Simulation summary

When the reaction GaCl3(g) → GaCl2* + Cl* (dissociative adsorption; GaCl2 goes to the P atom and Cl to the In atom) at the two atoms of one dimer (bare In and bare P) on pristine mixed-dimer-terminated InP(001)-2×4 (2.77 nm² cell) is calculated with transition-state theory on ωB97M-V//r2SCAN+rVV10 (remark: r2SCAN+rVV10 missed its lab check on barriers; the saddle may be that of another motion), the log10 of the rate coefficient in s⁻¹ for crossing the barrier out of the adsorbed state at 400 °C is 10.1, the log10 of the rate coefficient in s⁻¹ for crossing the barrier out of the adsorbed state at 550 °C is 10.7 and the log10 of the rate coefficient in s⁻¹ for crossing the barrier out of the adsorbed state at 700 °C is 11.0.

When the reaction H* + H* → H2(g) (recombinative desorption) at the two atoms of one dimer (Si-H and Ge-H) on H-terminated Si0.5Ge0.5(001)-(2×1) at the in-plane lattice parameter of Si (−2.0% strain) (2.36 nm² cell) is calculated with transition-state theory on rev-vdW-DF2//r2SCAN+rVV10 (remark: r2SCAN+rVV10 missed its lab check on barriers; a higher saddle may lie on the way; one random arrangement of the alloy; other bonds change too; the surface rearranged as it relaxed), the log10 of the rate constant in s⁻¹ at 400 °C is -0.8, the log10 of the rate constant in s⁻¹ at 600 °C is 2.5, the log10 of the rate constant in s⁻¹ at 800 °C is 4.6 and the log10 of the rate constant in s⁻¹ at 1000 °C is 6.0.

When the reaction CH3* + H* → CH4(g) (recombinative desorption) at two bonded surface atoms (Ga-CH3 and As-H) on otherwise clean GaAs(110) (1.35 nm² cell) is calculated with transition-state theory on rev-vdW-DF2//r2SCAN+rVV10 (remark: r2SCAN+rVV10 missed its lab check on barriers; a higher saddle may lie on the way), the log10 of the rate constant in s⁻¹ at 400 °C is 2.6, the log10 of the rate constant in s⁻¹ at 550 °C is 4.5 and the log10 of the rate constant in s⁻¹ at 700 °C is 5.9.

We ran transition-state theory on rev-vdW-DF2//r2SCAN+rVV10 on the reaction Ge2H6(g) → GeH3* + GeH3* (dissociative adsorption) at the two atoms of one dimer (bare Si and bare Si) on otherwise H-covered Si(001)-2×1, with one Ga atom just under the site (2.36 nm² cell) (remark: r2SCAN+rVV10 missed its lab check on barriers) and found that its log10 of the rate coefficient in s⁻¹ for crossing the barrier out of the adsorbed state at 800 °C is 11.0 and its log10 of the rate coefficient in s⁻¹ for crossing the barrier out of the adsorbed state at 1000 °C is 11.2.

We ran transition-state theory on RPBE//r2SCAN+rVV10 on the etch step (*Si)2SiBr2 → the surface without it + SiBr2(g) (SiBr2 leaving; once the site has reacted with 1 HBr) on Br-terminated Si(111) with one Br per top-layer Si atom (1.15 nm² cell) (remark: r2SCAN+rVV10 missed its lab check on barriers; includes the strain of a crowded layer; other bonds change too) and found that its log10 of the rate constant for crossing the barrier (in s⁻¹) at 25 °C is 6.9, its log10 of the rate constant for crossing the barrier (in s⁻¹) at 250 °C is 9.8 and its log10 of the rate constant for crossing the barrier (in s⁻¹) at 600 °C is 11.4.

When the reaction O-Si(nPr)Cl2* + H2O → O-SiCl2(OH)* + C3H8 (co-reactant's ligand exchange; following O-H* + Si(nPr)Cl3 → O-Si(nPr)Cl2* + HCl; the grafted Si is bonded to one O of the surface) on α-cristobalite SiO2(101) with 4.9 single silanols per nm² (1.63 nm² cell) is calculated with transition-state theory on r2SCAN+rVV10 (remark: this method missed its lab check on barriers; a higher saddle may lie on the way), the log10 of the rate coefficient in s⁻¹ for crossing the barrier out of the adsorbed state at 300 °C is -6.8 and the log10 of the rate coefficient in s⁻¹ for crossing the barrier out of the adsorbed state at 400 °C is -4.1.

When the reaction O-H* + O-GaMe2* → (O)2GaMe* + CH4 (later ligand exchange; following O-H* + GaMe3 → O-GaMe2* + CH4; the grafted Ga is bonded to one O and one OH of the surface) on hydroxylated rutile SnO2(110) with 4.7 on-top OH and 4.7 bridging OH per square nanometre (1.29 nm² cell) is calculated with transition-state theory on r2SCAN+rVV10 (remark: this method missed its lab check on barriers; other bonds change too; sensitive to the slab's thickness), the log10 of the rate constant in s⁻¹ at 100 °C is -3.6, the log10 of the rate constant in s⁻¹ at 200 °C is -0.2, the log10 of the rate constant in s⁻¹ at 300 °C is 1.9 and the log10 of the rate constant in s⁻¹ at 400 °C is 3.5.

When the reaction O-Hf(NEtMe)3* → O-HfH(NEtMe)2* + MeN=CHMe (β-hydride elimination; following O-H* + Hf(NEtMe)4 → O-Hf(NEtMe)3* + HNEtMe; the grafted Hf is bonded to two O of the surface) on hydroxylated monoclinic HfO2(-111), with 2.3 terminal OH and 2.3 bridging OH per nm² (1.31 nm² cell) is calculated with transition-state theory on HSE06-D3(BJ)//r2SCAN+rVV10 (remark: not checked against measurements; the products lie above the transition state), the log10 of the rate constant in s⁻¹ at 100 °C is -13.7, the log10 of the rate constant in s⁻¹ at 200 °C is -8.0, the log10 of the rate constant in s⁻¹ at 300 °C is -4.3 and the log10 of the rate constant in s⁻¹ at 400 °C is -1.7.

When the reaction OH* → O* + H* (ligand's decomposition on a metal; following H2O → OH* + H) on clean Rh(111) (0.99 nm² cell) is calculated with transition-state theory on RPBE//r2SCAN+rVV10 (remark: its electronic state is in doubt; r2SCAN+rVV10's magnetism here may be an artefact), the log10 of the rate constant in s⁻¹ at 100 °C is 1.9, the log10 of the rate constant in s⁻¹ at 200 °C is 4.3, the log10 of the rate constant in s⁻¹ at 300 °C is 5.9 and the log10 of the rate constant in s⁻¹ at 400 °C is 7.0.

When the reaction CH3* + H* → CH2* + H2(g) (elimination from an adsorbed fragment; the group's H leaves with the other site's H, and its C atom bonds to that site) at two neighbouring top atoms (Si-CH3 and Si-H) on 4H-SiC(0001) passivated with hydrogen except at the sites involved (0.98 nm² cell) is calculated with transition-state theory on HSE06-D3(BJ)//r2SCAN+rVV10 (remark: not checked against measurements), the log₁₀(k/s⁻¹) for barrier crossing at 1100 °C is -0.6, the log₁₀(k/s⁻¹) for barrier crossing at 1350 °C is 1.5 and the log₁₀(k/s⁻¹) for barrier crossing at 1600 °C is 3.1.

We ran transition-state theory on r2SCAN+rVV10 on the etch step *ReF2 + *F → ReF3(g) (the Re is an adatom, and takes F from the terrace) on Re(0001) with 3.8 F/nm² on the terrace (1.05 nm² cell) (remark: not checked against measurements; the products lie above the transition state) and found that its log10 of the rate constant for crossing the barrier (in s⁻¹) at 25 °C is 0.9, its log10 of the rate constant for crossing the barrier (in s⁻¹) at 250 °C is 6.0 and its log10 of the rate constant for crossing the barrier (in s⁻¹) at 600 °C is 8.8.

When the ligand transfer F* + GaCl3 → Cl* + GaFCl2, which hands Cl to a top Zn atom (originally bonded to 4 F and 1 O) on (10-10) surface of fluorinated wurtzite-type ZnO, 11.9 F atoms/nm² (1.34 nm² cell) is calculated with transition-state theory on r2SCAN+rVV10 (remark: this method missed its lab check on barriers; a higher saddle may lie on the way; a lower path may exist; a surface atom is also pulled from its site; the barrier may be largely the molecule's release from another site; the products lie above the transition state; the surface is metastable, as it has a lower form), the log10 of the unimolecular rate constant in s⁻¹ at 150 °C, adsorbed state to transition state is 3.4, the log10 of the unimolecular rate constant in s⁻¹ at 250 °C, adsorbed state to transition state is 5.4 and the log10 of the unimolecular rate constant in s⁻¹ at 350 °C, adsorbed state to transition state is 6.7.

We ran transition-state theory on rev-vdW-DF2//r2SCAN+rVV10 on the etch step *AlBr2 + *Br → AlBr3(g) (the Al is an adatom, and takes Br from the terrace) on RuAl(110) with 4.0 Br per nm² on its terrace (1.00 nm² cell) (remark: not checked against measurements; its electronic state is in doubt; r2SCAN+rVV10's magnetism here may be an artefact; the products lie above the transition state) and found that its log10 of the rate constant for crossing the barrier (in s⁻¹) at 25 °C is 10.2, its log10 of the rate constant for crossing the barrier (in s⁻¹) at 250 °C is 11.1 and its log10 of the rate constant for crossing the barrier (in s⁻¹) at 600 °C is 11.6.

When the reaction BCl3 → BCl2* + Cl* (dissociative adsorption) on bare W(110) (1.13 nm² cell) is calculated with transition-state theory on r2SCAN+rVV10 (remark: this method missed its lab check on barriers), the log10 of the rate coefficient in s⁻¹ for crossing the barrier out of the adsorbed state at 100 °C is 11.7 and the log10 of the rate coefficient in s⁻¹ for crossing the barrier out of the adsorbed state at 200 °C is 12.1.

When the reaction Ga(CH3)2* + H* → GaCH3* + CH4(g) (elimination from an adsorbed fragment; the group's CH3 leaves with the other site's H) at two bonded surface atoms (Ga-H and N-Ga(CH3)2) on otherwise adsorbate-free GaN(10-10) surface (1.32 nm² cell) is calculated with transition-state theory on ωB97M-V//r2SCAN+rVV10 (remark: not checked against measurements), the log10 of the rate constant in s⁻¹ at 700 °C is -0.2, the log10 of the rate constant in s⁻¹ at 900 °C is 2.2 and the log10 of the rate constant in s⁻¹ at 1100 °C is 3.8.

We ran transition-state theory on ωB97M-V//r2SCAN+rVV10 on the reaction Mg(C5H5)2(g) + H* → MgC5H5* + C5H6(g) (exchange with a surface group; the molecule's C atom bonds to the surface group's H atom, and the rest of the molecule stays on the surface) at a surface N adatom on N-adatom 2×2 surface of AlN(0001), covered with H (1.00 nm² cell) (remark: not checked against measurements; a higher saddle may lie on the way; the products lie above the transition state; the saddle covers only a later part of the step) and found that its log10 of the rate coefficient in s⁻¹ for crossing the barrier from the path's starting point at 1100 °C is 7.8, its log10 of the rate coefficient in s⁻¹ for crossing the barrier from the path's starting point at 1350 °C is 8.6 and its log10 of the rate coefficient in s⁻¹ for crossing the barrier from the path's starting point at 1600 °C is 9.1.

We ran transition-state theory on RPBE//r2SCAN+rVV10 on the reaction Si2H5* → SiH* + SiH4(g) (elimination from an adsorbed fragment; the group's SiH3 leaves with one of its own H atoms) at two bonded surface atoms (Ge-Si2H5 and Ge-H) on otherwise hydrogen-covered germanium (110) surface (1.36 nm² cell) (remark: not checked against measurements; the products lie above the transition state) and found that its log10 of the rate constant in s⁻¹ at 300 °C is -0.8, its log10 of the rate constant in s⁻¹ at 400 °C is 1.3 and its log10 of the rate constant in s⁻¹ at 500 °C is 2.8.

When the reaction CH3* → CH2* + H* (decomposition of an adsorbed fragment; the group's H moves to a surface C atom that is bonded to its site) at the two atoms of one dimer (C-CH3 and bare C) on otherwise H-covered diamond(001)-2×1 (1.01 nm² cell) is calculated with transition-state theory on ωB97M-V//r2SCAN+rVV10 (remark: r2SCAN+rVV10 missed its lab check on barriers), the log10 of the rate constant in s⁻¹ at 700 °C is 4.6, the log10 of the rate constant in s⁻¹ at 900 °C is 6.0 and the log10 of the rate constant in s⁻¹ at 1100 °C is 7.0.

When the reaction O-H* + SiHCl3 → O-SiHCl2* + HCl (first ligand exchange) on a-InGaZnO4 (6.9 OH/nm²) (1.16 nm² cell) is calculated with transition-state theory on HSE06-D3(BJ)//r2SCAN+rVV10 (remark: r2SCAN+rVV10 missed its lab check on barriers; a higher saddle may lie on the way; one patch of a glass that a learned potential made; other bonds change too), the common logarithm of the rate coefficient in s⁻¹ for reaction from the adsorbed state at T = 100 °C is 7.2, the common logarithm of the rate coefficient in s⁻¹ for reaction from the adsorbed state at T = 200 °C is 8.4, the common logarithm of the rate coefficient in s⁻¹ for reaction from the adsorbed state at T = 300 °C is 9.2 and the common logarithm of the rate coefficient in s⁻¹ for reaction from the adsorbed state at T = 400 °C is 9.8.

We ran transition-state theory on r2SCAN+rVV10 on the etch step *AgBr + *Br → AgBr2(g) (the Ag is an adatom, and takes Br from the terrace) on Ag(111) with 0.9 Br/nm² on the terrace (1.15 nm² cell) (remark: not checked against measurements; the products lie above the transition state) and found that its log10 of the rate constant for crossing the barrier (in s⁻¹) at 25 °C is 11.6, its log10 of the rate constant for crossing the barrier (in s⁻¹) at 250 °C is 12.0 and its log10 of the rate constant for crossing the barrier (in s⁻¹) at 600 °C is 12.1.

When the etch step *RuO2Cl + *Cl → RuO2Cl2(g) (the Ru is an adatom, and takes Cl from the terrace) on Ru(0001) with 4.0 Cl/nm² on the terrace (1.01 nm² cell) is calculated with transition-state theory on rev-vdW-DF2//r2SCAN+rVV10 (remark: not checked against measurements; a higher saddle may lie on the way; the products lie above the transition state), the log10 of the rate constant for crossing the barrier (in s⁻¹) at 25 °C is 4.2, the log10 of the rate constant for crossing the barrier (in s⁻¹) at 250 °C is 8.0 and the log10 of the rate constant for crossing the barrier (in s⁻¹) at 600 °C is 10.0.

When the reaction N-H* + SiH2I2 → N-SiH2I* + HI (first ligand exchange) on β-Si3N4(0001) with 6.0 NH2 and 6.0 NH per nm² (1.50 nm² cell) is calculated with transition-state theory on rev-vdW-DF2//r2SCAN+rVV10 (remark: r2SCAN+rVV10 missed its lab check on barriers; the products lie above the transition state), the log10 of the rate coefficient in s⁻¹ for crossing the barrier out of the adsorbed state at 300 °C is 10.6 and the log10 of the rate coefficient in s⁻¹ for crossing the barrier out of the adsorbed state at 400 °C is 10.9.

We ran transition-state theory on RPBE//r2SCAN+rVV10 on the reaction WCl5 → WCl4* + Cl* (dissociative adsorption) on bare Ir(111) (1.02 nm² cell) (remark: r2SCAN+rVV10 missed its lab check on barriers) and found that its log10 of the rate coefficient in s⁻¹ for crossing the barrier out of the adsorbed state at 100 °C is 9.7, its log10 of the rate coefficient in s⁻¹ for crossing the barrier out of the adsorbed state at 200 °C is 10.3, its log10 of the rate coefficient in s⁻¹ for crossing the barrier out of the adsorbed state at 300 °C is 10.8 and its log10 of the rate coefficient in s⁻¹ for crossing the barrier out of the adsorbed state at 400 °C is 11.1.

When the reaction PH2* → PH* + H* (decomposition of an adsorbed fragment; the group's H moves to a surface Si atom that is two bonds from its site, and its P atom bonds to a surface Si atom that is bonded to its site) at the two atoms of one dimer (Si-PH2 and Si-H) on otherwise clean Si(001)-2×1 with one P atom in the nearest like top site not bonded to the site (2.36 nm² cell) is calculated with transition-state theory on HSE06-D3(BJ)//r2SCAN+rVV10 (remark: r2SCAN+rVV10 missed its lab check on barriers; a bare dimer is flat rather than buckled in some state; a structure isn't fully relaxed; its electronic state is in doubt), the log10 of the rate constant in s⁻¹ at 400 °C is 5.4, the log10 of the rate constant in s⁻¹ at 600 °C is 7.0, the log10 of the rate constant in s⁻¹ at 800 °C is 8.0 and the log10 of the rate constant in s⁻¹ at 1000 °C is 8.7.